With optB88-vdW//rev-vdW-DF2, we obtain for the reaction Ru(acac)2(CO)2* + H* → Ru(acac)(CO)2* + Hacac* on Ru(10-15) (Hacac: acetylacetone (enol), acac: acetylacetonate) (remark: this method puts whole depositions too far uphill) a ΔE_rxn (species adsorbed separately) of -2.09 eV.
Calculations on the reaction HfCp2Cl2 → Hf(C5H5)2Cl* + Cl* (HfCp2Cl2 = dichlorobis(cyclopentadienyl)hafnium) on clean molybdenum (110) surface (slab cell with a surface area of 1.12 nm²) with r²SCAN+rVV10 (remark: not checked against measurements) yield a ΔE_r for forming the adsorbed products from the non-interacting reactants of -2.58 eV.